Computed values

rhombohedral lanthanum bismuth oxide La₃BiO₆ (R3̄) / hybrid DFT (HSE06) / calculated min. direct gap 3.97 eV / calculated band gap including spin-orbit coupling 3.49 eV